DFT results

crystal; case; functional; remark; principal ⁷⁵As hyperfine value (smallest in size) [MHz]; principal ⁷⁵As hyperfine value (middle in size) [MHz]; principal ⁷⁵As hyperfine value (largest in size) [MHz]
zinc-blende gallium monoarsenide; substitutional vanadium impurity at the gallium site, charge 0, spin 1, about Td symmetry, nucleus: As with 4 Ga at 2.45 to 2.46 Å, 6.18 Å from the atom with the most spin, mean of 12 alike; HSE06; "the isotropic part lacks core polarization; in a test radical the isotropic part was over 25% off the all-electron value"; -0.77; -0.80; -2.66